Computed values

| crystal | space group | method | result |
|---|---|---|---|
| inverse Heusler Fe2NiSi | - | r2SCAN | modulus of rigidity (G) 94 GPa; modulus of elasticity in tension 246 GPa |
| orthorhombic BeMgO12P4 | C222_1 | r2SCAN | magnetization M 0.00 μB/atom |